Compound & Space group & Functional & Result \\
\hline
LiSr3OsO6 & R-3c & r²SCAN & highest phonon frequency 706 cm-1; mean phonon frequency 295 cm-1; Debye temperature of the mean phonon frequency 565 K; widest phonon gap 95 cm-1; zero point energy 54.8 meV/atom; isochoric specific heat at 298 K 0.407 J/(g K) \\
Na3YC3O9 & Ama2 & r²SCAN & highest phonon frequency 1614 cm-1; highest longitudinal phonon frequency at gamma 1614 cm-1; mean phonon frequency 520 cm-1; Debye temperature of the mean phonon frequency 998 K; widest phonon gap 311 cm-1; zero point energy 96.8 meV/atom \\
FeB-type ZrSi & - & r²SCAN & highest phonon frequency 405 cm-1; mean phonon frequency 253 cm-1; Debye temperature of the mean phonon frequency 485 K; widest phonon gap 73 cm-1; zero point energy 47.0 meV/atom; isochoric specific heat at 298 K 0.366 J/(g K) \\
CuMg2P2O8 & P-1 & r²SCAN & highest phonon frequency 1200 cm-1; highest longitudinal phonon frequency at gamma 1188 cm-1; mean phonon frequency 491 cm-1; Debye temperature of the mean phonon frequency 943 K; widest phonon gap 272 cm-1; zero point energy 91.4 meV/atom \\